With r²SCAN+rVV10, we obtain for high-pressure monoclinic NbS3 a largest atomic magnetic moment of 0.51 μ_B, a magnetization of 0.00 T and a Fermi-level spin polarization magnitude of 0.00 %. Calculations on CoRuO5B (space group P212121, No. 19) with r²SCAN+U yield a largest atomic magnetic moment of 2.47 μ_B, a magnetization of 0.00 T and an energy change from FM to the most stable non-FM ordering of -157 meV per magnetic atom. With r²SCANh, we obtain for Y3PrH6 (space group P-3m1, No. 164) (remark: 4f moments left out; the magnetic order is undecided) a largest atomic magnetic moment of 0.16 μ_B, a magnetization of 0.00 T and an energy change from FM to the most stable non-FM ordering of -19 meV per magnetic atom. With DFT (r2SCAN), we obtain for Ir2Cr (space group I4/mmm, No. 139) a largest atomic magnetic moment of 2.47 μ_B, a magnetization of 0.00 T, a Fermi-level spin polarization magnitude of 0.00 % and an energy change from FM to the most stable non-FM ordering of -231.7 meV per magnetic atom. Calculations on FeMgCuO3 (space group C2/m, No. 12) with r²SCAN+U yield a largest atomic magnetic moment of 3.84 μ_B, a magnetization of 0.00 T and an energy change from FM to the most stable non-FM ordering of -95 meV per magnetic atom. Calculations on RhMn2Ti (space group Cmcm, No. 63) with DFT (r2SCAN) yield a largest atomic magnetic moment of 3.63 μ_B, a magnetization of 0.00 T, a Fermi-level spin polarization magnitude of 0.00 % and an energy change from FM to the most stable non-FM ordering of -77 meV per magnetic atom. Calculations on Be3Ni4Co4Mn2Sr2Si3As4 (space group I4/mmm, No. 139) with DFT (r2SCAN) yield a largest atomic magnetic moment of 3.68 μ_B, a magnetization of 0.00 T, a Fermi-level spin polarization magnitude of 0.00 % and an energy change from FM to the most stable non-FM ordering of -467 meV per magnetic atom. Calculations on GaCr6MgLiC3 (space group Ama2, No. 40) with DFT (r2SCAN) (remark: the magnetic order is undecided) yield a largest atomic magnetic moment of 1.99 μ_B, a magnetization of 0.00 T and a Fermi-level spin polarization magnitude of 0.00 %. With r²SCAN+U, we obtain for MoNiO3 (space group P-1, No. 2) (remark: the magnetic order is undecided) a largest atomic magnetic moment of 1.66 μ_B and a magnetization of 0.00 T. Calculations on V2IrO7 (space group P21/m, No. 11) with r²SCAN+rVV10 (remark: the magnetic order is undecided) yield a largest atomic magnetic moment of 0.21 μ_B, a magnetization of 0.00 T, a Fermi-level spin polarization magnitude of 0.00 % and an energy change from FM to the most stable non-FM ordering of -2 meV per magnetic atom. With DFT (r2SCAN), we obtain for VZnO2 (space group R-3m, No. 166) a largest atomic magnetic moment of 2.13 μ_B, a magnetization of 0.00 T and an energy change from FM to the most stable non-FM ordering of -279 meV per magnetic atom. With hybrid DFT (HSE06), we obtain for NbTi2NiN5 (space group Cm, No. 8) a largest atomic magnetic moment of 1.55 μ_B, a magnetization of 0.00 T and an energy change from FM to the most stable non-FM ordering of -20 meV per magnetic atom. Calculations on CrIn2Te6 (space group P21/c, No. 14) with r²SCAN+rVV10 yield a largest atomic magnetic moment of 3.05 μ_B, a magnetization of 0.00 T and an energy change from FM to the most stable non-FM ordering of -70.3 meV per magnetic atom. Calculations on La3Si3Sb (space group Cmcm, No. 63) with DFT (r2SCAN) (remark: the magnetic order is undecided) yield a largest atomic magnetic moment of 0.14 μ_B and a Fermi-level spin polarization magnitude of 14 %. Calculations on VTiO4 (space group P2/m, No. 10) with r²SCAN+U (remark: the magnetic order is undecided) yield a largest atomic magnetic moment of 0.78 μ_B and a magnetization of 0.17 T. With r²SCAN+rVV10, we obtain for Co3NbP2 (space group P21/m, No. 11) a largest atomic magnetic moment of 1.30 μ_B, a magnetization of 0.00 T, a Fermi-level spin polarization magnitude of 0.00 % and an energy change from FM to the most stable non-FM ordering of -47 meV per magnetic atom.